Simulation summary

1. Cu3P2V (space group P21): DFT-r2SCAN (remark: the magnetic order is undecided) net magnetization 0.05 μB/atom